Crystal & Symmetry & Functional & Result \\
\hline
Rh2SnBi & P21/c & DFT-r2SCAN & electronic density of states N(EF) with SO coupling 0.22 per eV per atom \\
monoclinic Cr5Te4Se4 & C2/m & DFT-r2SCAN & electronic density of states N(EF) with SO coupling 0.26 per eV per atom \\
orthorhombic La2Rh4Sn3 & Cmce & DFT-r2SCAN & electronic density of states N(EF) with SO coupling 0.55 per eV per atom \\
tetragonal Ta5SnB2 & I4/mcm & DFT-r2SCAN & electronic density of states N(EF) with SO coupling 0.35 per eV per atom \\
orthorhombic Sr2GaSnSe5 & Cmc21 & r2SCAN+rVV10 & electronic density of states N(EF) with SO coupling 0.39 per eV per atom \\
monoclinic Ba2PtAg & P21/m & DFT-r2SCAN & electronic density of states N(EF) with SO coupling 0.57 per eV per atom \\
Sr2Pt4Bi3Sb & P-4m2 & r2SCAN+rVV10 & electronic density of states N(EF) with SO coupling 0.51 per eV per atom \\
tetragonal Co4Pt3 & I4/mmm & DFT-r2SCAN & electronic density of states N(EF) with SO coupling 0.79 per eV per atom; E_coh (SOC) 4.90 eV per atom \\
tetragonal CaMnIrP2 & I-4m2 & DFT-r2SCAN & electronic density of states N(EF) with SO coupling 0.26 per eV per atom; E_coh (SOC) 4.57 eV per atom \\
SnBi3Sb4 & Amm2 & r2SCAN+rVV10 & electronic density of states N(EF) with SO coupling 0.48 per eV per atom \\
orthorhombic Mg2Au9Zn3 & C222 & DFT-r2SCAN & electronic density of states N(EF) with SO coupling 0.29 per eV per atom \\
orthorhombic HfAuB & Cmcm & DFT-r2SCAN & electronic density of states N(EF) with SO coupling 0.22 per eV per atom \\
orthorhombic ZrTi2Sb & Cmcm & DFT-r2SCAN & electronic density of states N(EF) with SO coupling 0.51 per eV per atom \\
rhombohedral Hf2Mn3Ga & R-3m & DFT-r2SCAN & electronic density of states N(EF) with SO coupling 0.74 per eV per atom \\
tetragonal LaPd2BiAs & P4/nmm & DFT-r2SCAN & electronic density of states N(EF) with SO coupling 0.33 per eV per atom \\
TaVW4 & P4/mmm & DFT-r2SCAN & electronic density of states N(EF) with SO coupling 0.46 per eV per atom; E_coh (SOC) 7.18 eV per atom \\
Tl2PbNiO6 & C2 & r2SCAN+U & electronic density of states N(EF) with SO coupling 0.03 per eV per atom \\
Pd5Au & C2/m & DFT-r2SCAN & electronic density of states N(EF) with SO coupling 1.38 per eV per atom \\
orthorhombic BiGe2Te4 & Cmcm & r2SCAN+rVV10 & electronic density of states N(EF) with SO coupling 0.61 per eV per atom \\
tetragonal Cu2PaF8 & I-42m & DFT-r2SCAN & electronic density of states N(EF) with SO coupling 0.98 per eV per atom \\
tetragonal Sc2MgAu2Zn2Al & P-4m2 & DFT-r2SCAN & electronic density of states N(EF) with SO coupling 0.26 per eV per atom \\
HfCrZn4 & F-43m & DFT-r2SCAN & electronic density of states N(EF) with SO coupling 0.64 per eV per atom; E_coh (SOC) 2.70 eV per atom \\
tetragonal TaAu4Zn5 & P4/mmm & DFT-r2SCAN & electronic density of states N(EF) with SO coupling 0.29 per eV per atom \\
VRh2Au2 & I4/mmm & DFT-r2SCAN & electronic density of states N(EF) with SO coupling 0.69 per eV per atom \\
monoclinic Sc8PdAu2 & C2/m & DFT-r2SCAN & electronic density of states N(EF) with SO coupling 0.45 per eV per atom \\
Cu4Au3Ga2 & C2/m & DFT-r2SCAN & electronic density of states N(EF) with SO coupling 0.27 per eV per atom \\
monoclinic Np2Tc3Ge4 & P21/c & DFT-r2SCAN & electronic density of states N(EF) with SO coupling 0.64 per eV per atom \\
monoclinic Ir6InB5 & C2/m & DFT-r2SCAN & electronic density of states N(EF) with SO coupling 0.36 per eV per atom \\
triclinic MnAu4Ga & P-1 & DFT-r2SCAN & electronic density of states N(EF) with SO coupling 0.30 per eV per atom \\
WGaAl4 & P6322 & DFT-r2SCAN & electronic density of states N(EF) with SO coupling 0.14 per eV per atom \\
orthorhombic Ca2Ir5Ga4 & Fmmm & DFT-r2SCAN & electronic density of states N(EF) with SO coupling 0.70 per eV per atom \\
orthorhombic La4Au3Ga & Pmm2 & DFT-r2SCAN & electronic density of states N(EF) with SO coupling 0.83 per eV per atom \\